Calculated properties

compound	case	functional	mean distance from O to 4 Ca neighbours (for the defect's O) [Å]
fluorite calcium fluoride	O–vacancy defect pair (O_F–V_F), C2v-symmetric defect, net charge 0	PBEsol at r2SCAN's lattice	2.235